| Crystal | Space group | Case | Method | Remark | Result |
|---|---|---|---|---|---|
| rhombohedral V5Al2C3 | R-3m | neutral carbon-site vacancy (v_C) (site 1 of 2), vs. pure elements, 40 atoms/cell | DFT-LDA | doubtful: it includes the strain energy of another functional's geometry | defect formation energy 2.85 eV |
| monoclinic Ca3Pt2Ga4 | C2/m | substitutional gold impurity at the platinum site (Au_Pt), site fraction 1/6 | GGA-PBEsol | - | substitution energy 0.54 eV |
| Ga4NP2Sb | Pmm2 | neutral Sb vacancy, 32-atom cell, from the pure elements | HSE | doubtful: it includes the strain energy of another functional's geometry | defect formation energy 0.25 eV |
| monoclinic Hg6ZnSe3Te4 | Cm | neutral selenium antisite on the tellurium site (Se_Te) (site 2 of 4), supercell of 42 atoms | GGA-PBEsol | - | calculated gap between filled and empty levels 0.000 eV |